Simulation summary

[HSEsol] AgCdCsP4 (space group I-4m2): density = 4.85 g/cm³, energy above competing phases = 130 meV/atom
[r2SCAN] Cs2O9Os2 (space group R-3m): density = 4.87 g/cm³, cohesive energy = 4.59 eV/atom